At the revTPSS level, InBSb₂ (P4̄m2) (+3% biaxial strain in the (100) plane) shows an electronic density of states near the Fermi level (within about 0.2 eV) of 0.261 states/eV per atom and an average electron speed at the Fermi level of 5.740 10⁵ m/s.

According to DFT-LDA, the Fe-Co compound Fe₅Co₃ (Im3̄m) has an electronic density of states near the Fermi level (within about 0.2 eV) of 0.681 states/eV per atom, a spin polarization around the Fermi energy of -36.40 % and a highest spin magnetic moment among all atomic sites of 2.601 μ_B.

At the GGA-PBEsol level, Ta₂Br (tantalum bromide) (C2/m) shows an electronic density of states near the Fermi level (within about 0.2 eV) of 0.695 states/eV per atom, an average electron speed at the Fermi level of 4.046 10⁵ m/s, a VRH shear modulus G of 59.41 GPa, a modulus of elasticity (Hill average) of 153.5 GPa, a Poisson's ratio (Voigt–Reuss–Hill average) of 0.291 and a polycrystalline longitudinal sound velocity of 3.915 km s⁻¹.

According to GGA-PBEsol, Pd3Sn2Bi2 (Cm) (at 9 GPa) has an electronic density of states near the Fermi level (within about 0.2 eV) of 0.355 states/eV per atom.

At the rev-vdW-DF2 level, Ti₄MoC₅ (titanium molybdenum carbide) (R3̄m) shows an electronic density of states near the Fermi level (within about 0.2 eV) of 0.258 states/eV per atom.

According to r2SCAN meta-GGA, MnRuCo2Pb2 (P-3m1) (+0.75% uniaxial strain along [1-100]) has an electronic density of states near the Fermi level (within about 0.2 eV) of 0.467 states/eV per atom, a spin polarization around the Fermi energy of 11.02 % and a highest spin magnetic moment among all atomic sites of 3.761 μ_B.

According to PBE+SOC, a two-dimensional (2D) nanosheet of CdSiSeTe₂ (+1% uniaxial strain in its plane, at right angles to a shortest lattice vector) (remark: doubtful) has an electronic density of states near the Fermi level (within about 0.2 eV) of 0.388 states/eV per atom.

At the GGA-PBE level, Zr2NiAuIn (Cmmm) (+1.2% shear strain between [001] and [010]) shows an electronic density of states near the Fermi level (within about 0.2 eV) of 0.586 states/eV per atom.